First-principles data

dinickel silicide in Pnma, #62, B_i, most stable position, B coordination: 5 Ni + 3 Si by r2SCAN meta-GGA → d_min(B-Ni) 1.88 angstrom, d_min(B-Si) 2.04 angstrom, distance from B to the nearest ideal Ni lattice site 1.44 angstrom